r2SCAN run on cubic GdCu4Au(331) [F-43m, No. 216] finished: γ_surf = 1.6 J/m2
r2SCAN run on tetragonal FeZn [P4/mmm, No. 123] finished: net spin moment = 1.3 Bohr magnetons per atom
r2SCAN run on hexagonal BaPd3Au2 [P6/mmm, No. 191] finished: calculated band gap = 0.0 eV
HSE06+D3 run on trigonal Sn2Sb2Te4Se [P-3m1, No. 164] finished: calculated Eg^dir = 0.14 eV, calculated Eg (with SOC) = 0.15 eV, ρ_calc = 6.70 g/cc, energy relative to competing phases = 13 meV/atom